Simulation summary

Task: estimate the ωB97M-V//r2SCAN+rVV10 result for the etch step (*Si)2SiBr2 + HBr(g) → (*Si)SiBr3 + *SiH (HBr breaking the Si-Si back bond; once the site has reacted with 1 HBr) on mono-Br-terminated Si(100)-(2×1) (one Br bonded to each dimer atom) (1.18 nm² cell) (remark: r2SCAN+rVV10 missed its lab check on barriers; a lower path may exist; includes the strain of a crowded layer).
Answer: intrinsic barrier from the adsorbed state 2.04 eV, TS energy relative to separated reactants 1.81 eV, Ea,rev 2.32 eV and overall activation barrier (maximum energy increase from any state to a subsequent one) 2.04 eV

Q: What does r2SCAN+rVV10 give for the reaction O-H* + O-Hf(NEtMe)3* → (O)2Hf(NEtMe)2* + HNEtMe (later ligand exchange; following O-H* + Hf(NEtMe)4 → O-Hf(NEtMe)3* + HNEtMe; the grafted Hf is bonded to one O and one OH of the surface) on α-cristobalite SiO2(101) with 4.9 single silanols per nm² (1.63 nm² cell) (remark: this method missed its lab check on barriers)?
A: The transition-state energy relative to an intermediate is 0.03 eV, the ΔE‡_rev (adsorbed products) is 0.38 eV and the overall energy barrier including desorption (largest rise from any state to a later one) is 0.34 eV.